Calculations on ordered Zr0.5Ti0.5O2 (space group #11) with DFT (PBEsol) yield a volume per atom of 10.7 Å^3/atom.